| crystal | symmetry | system | functional | remark | result | expt. |
|---|---|---|---|---|---|---|
| diamond-cubic Ge | Fd-3m | interstitial Ti, net spin 2 μB at charge +2 and 3 μB at charge +1 | DD-r2SCAN | - | E(2+/1+) - E_VBM 0.05 eV; E_CBM - E(2+/1+) 0.65 eV | - |
| 2H-WSe2 | P63/mmc | interstitial Al | r2SCAN+rVV10 with HSE06 band edges + a hydrogenic model with r2SCAN's band mass | a lower state may be missing | E(1+/0) - E_VBM 1.45 eV; E_CBM - E(1+/0) 0.06 eV | - |
| zincblende SiC | - | Si-site Ga | HSE06 hybrid DFT | may be too deep; not converged with the cell's size; not checked against measurements | E(0/1-) - E_VBM 0.41 eV; E_CBM - E(0/1-) 1.82 eV | SiC (3C, F-43m): defect level above the valence band = 0.344 eV (for Ga, 300 K, acceptor) |
| monoclinic HfO₂ | - | Hf-site Hg, net spin 1 μB at charge -1 and 0 μB at charge -2 | HISS | this method missed its lab check | E(1-/2-) - E_VBM 1.84 eV; E_CBM - E(1-/2-) 4.74 eV | - |
| tetragonal perovskite BaTiO₃ | - | Ba-site In | DD-RSH-CAM | the perfect host is probably unstable at 0 K; this method missed its lab check | E(1+/0) - E_VBM 3.03 eV; E_CBM - E(1+/0) 1.33 eV; E(0/1-) - E_VBM 3.33 eV; E_CBM - E(0/1-) 1.02 eV | - |
| wurtzite GaN | - | Ga-site Sn next to a N vacancy, net spin 1 μB at charge +1 and 0 μB at charge 0 | HISS | this method missed its lab check | E(1+/0) - E_VBM 3.11 eV; E_CBM - E(1+/0) 0.95 eV | - |
| B-Ta2O5 | C2/c | vanadium (V, which isn't a vacancy) on Ta's site | HSE06 hybrid DFT | less sure for a partly filled d or f shell; the host's gap is unsure; this method missed its lab check | E(0/1-) - E_VBM 2.32 eV; E_CBM - E(0/1-) 2.44 eV; E(1-/2-) - E_VBM 3.27 eV; E_CBM - E(1-/2-) 1.49 eV | - |
| β-Si₃N₄ | - | Si-site Sn, net spin 0 μB at charge 0 and 1 μB at charge -1 | r2SCAN meta-GGA | one charge is never the lowest (negative U); this method missed its lab check | E(0/1-) - E_VBM 4.45 eV; E_CBM - E(0/1-) 0.53 eV | - |
| t-ZrO₂ | - | Zr-site Ir | G0W0 from r2SCAN + r2SCAN relaxation energies | spin-orbit coupling matters here, and is left out; less sure for a partly filled d or f shell; the host's gap may be too narrow; not converged with the cell's size; not checked against measurements | E(0/1-) - E_VBM 3.44 eV; E(1-/3-) - E_VBM 3.83 eV | - |
| interstitial O in amorphous InGaZnO4 | - | at a site where it rests at charge 0 as a peroxide ion, with O bonded to Ga at 1.96 Å, Zn at 2.07 Å, In at 2.38 Å, and O bonded to Ga at 2.05 Å, Ga at 2.12 Å, In at 2.38 Å | HSE06 hybrid DFT | a learned potential made the glass; not checked against measurements, and a related check on crystals missed; one site in one model; includes a lasting rearrangement of the glass | E(0/2-) - E_VBM 1.55 eV | - |
| ordered Hf₀.₅Zr₀.₅O₂ | #4 | O-site Si, an ordered alloy, on the 2a site with 2 Zr + 1 Hf + 1 O neighbours at a mean 2.21 Å | DD-RSH-CAM | a charge may not be stable | E(2+/1+) - E_VBM 4.64 eV; E_CBM - E(2+/1+) 2.10 eV; E(1+/0) - E_VBM 4.72 eV; E_CBM - E(1+/0) 2.02 eV | - |
| As substitutional at the S site of freestanding single-layer 1T-ZrS₂ | - | - | rev-vdW-DF2 | one charge is never the lowest in HSE06 (negative U); such values missed their lab check | E(1+/0) - E_VBM 0.47 eV; E_CBM - E(1+/0) 0.66 eV; (+1/0) transition level referenced to vacuum -6.12 eV; E(0/1-) - E_VBM 0.41 eV; E_CBM - E(0/1-) 0.72 eV; (0/-1) transition level referenced to vacuum -6.18 eV | - |